First-principles data

Co2P [Pm] by DFT-r2SCAN -> elastic modulus c44 119 GPa, elastic modulus c55 84.6 GPa, elastic modulus c66 127 GPa, elastic modulus c15 9.2 GPa, elastic modulus c25 4.4 GPa, elastic modulus c35 -8.9 GPa